First-principles data

Task: estimate the r2SCAN+rVV10//rev-vdW-DF2 result for N(CH3)2_ads + NH3_ads → HN(CH3)2_ads + NH2_ads over Mo(110) (remark: the same calculation in rev-vdW-DF2 missed its lab check).
Answer: reaction barrier referenced to the separately adsorbed reactants 0.85 eV